Simulation summary

According to DFT (r2SCAN), silica (P3_121) (trigonal α-quartz lattice, (0001)[-12-10] shear loading, other strains unconstrained) (remark: the indices depend on the axes' setting, which may be turned 180° about c from the usual one; past the first instability in r2SCAN) has a distance between the Si-O neighbours that the load stretches most (at 14% shear strain) of 1.632 Å and a distance between the Si-O neighbours that the load stretches most (at 14.4% shear strain) of 1.632 Å.